Compound  Space group  Case  Theory  Remark  Calculated largest energy gap near the Fermi level [eV]  Calculated energy separation between the highest filled and lowest empty states [eV]  net magnetic moment of the simulation cell (spin only) [μB]  Maximum site-projected spin moment [μB]
Hf₂ZrTiO₈  Pmm2  neutral v_Hf (site 1 of 2), 24 atoms per supercell  HSEsol  doubtful: the moment doesn't fit the electron count, so bands are partly filled on this k-mesh  1.222  0.000  3.5  0.632